{"formula": "lanthanum yttrium gallium oxide LaYGa2O6", "sg": "R32, rhombohedral", "xc": "PBEsol", "remark": "doubtful: the cell and its end members may not have kept one structure", "E_mix (ref. LaGaO3 and YGaO3, both R-3c) [meV per atom]": 9.785}